## InAu6Pd5 [Cmmm, No. 65]
r²SCAN results
ρλ along the worst axis: 13.1 ×10⁻¹⁶ Ω m²

## Al6PdCa2 [P-3m1, No. 164]
r²SCAN results
ε″ (interband, 3 eV): 13
ε″ (interband, 5 eV): 5.2

## Al2Au2MgCa [P-3m1, No. 164]
r²SCAN results
density of electronic states at ε_F: 0.33 per eV per atom

## TaHf4N4 [I4/m, No. 87]
r²SCAN results
density of electronic states at ε_F: 0.27 per eV per atom

## Ga2Ag4Mg [I4/mmm, No. 139]
r²SCAN results
V_zz at the Mg nucleus: 0.26 ×10²¹ V/m²
quadrupole asymmetry parameter for magnesium: 0.04
magnitude of the Mg quadrupole coupling constant: 1.25 MHz
Mg NQR frequency ν_NQR (highest line): 0.373 MHz
V_zz at the Ag nucleus: 5.35 ×10²¹ V/m²
quadrupole asymmetry parameter for silver: 0.06

## Hf3Cd3AgF20 [P63/m, No. 176]
r²SCAN results
average Bader volume of Ag: 15.2 Å^3
average Bader volume of Cd: 14.0 Å^3
average Bader volume of Hf: 9.4 Å^3
average Bader volume of F: 15.3 Å^3

## Na2BaCaCl6 [R3]
r²SCAN+rVV10 results
electron effective mass: 0.48 m₀

## Pt4TiY2Ge3 [P-4m2, No. 115]
r²SCAN results
enthalpy of formation: -1.02 eV/atom

## GaRb4Br7 [C2, No. 5]
r²SCAN with spin–orbit coupling results
VB spin splitting: 5 meV
conduction-electron spin splitting: 0.00 meV

## Ga2AgRhLa [P4/nmm, No. 129]
r²SCAN results
ε′(633 nm): -7.1
imaginary part of the dielectric function at 633 nm: 16

## Ag3CsS2 [C2/m, No. 12]
r²SCAN results
hole effective mass along b: 0.33 m₀
hole eff. mass (23° from [101]): 3.4 m₀
hole eff. mass (10° from [10−1]): 14 m₀

## HgCr2S4 [Fd-3m]
r²SCAN with spin–orbit coupling results
μ_orb of Cr (spins ∥ a): -0.022 Bohr magnetons